First-principles data

DFT-HSE06 predicts that an Au–Se defect pair (Au$_{Si}$–Se$_{Si}$) in Si-I (most stable geometry for each charge state) (remark: a charge isn't stable at this strain) has a charge transition level ε(0/-1) relative to the VBM at -2% biaxial strain in the (001) plane, most favorable defect orientation of 0.962 eV and a charge transition level ε(0/-1) relative to the VBM at +2% biaxial strain in the (001) plane, most favorable defect orientation of 0.904 eV. DFT-HSE06 gives a substitutional W impurity at the Si site (W$_{Si}$) in zinc-blende Si$_{0.5}$Ge$_{0.5}$ (ordered alloy, ground-state structure in each charge state) (remark: the same atoms are lower as another defect; the spin is unsure; a charge isn't stable at this strain; not checked against measurements) a charge transition level ε(0/-1) relative to the VBM at -2% biaxial strain in the (001) plane, most favorable defect orientation of 0.891 eV and a charge transition level ε(0/-1) relative to the VBM at +2% biaxial strain in the (001) plane, most favorable defect orientation of 0.842 eV.